DFT results

compound  symmetry  method  remark  highest-frequency Γ mode without LO–TO splitting [cm-1]
GaAl3As3Bi  Pmm2  PET-MAD-S 1.6 (machine-learned potential)  without LO-TO splitting  370
molybdenum diarsenide  Cmc21, no. 36  DFT-PBEsol  without LO-TO splitting  302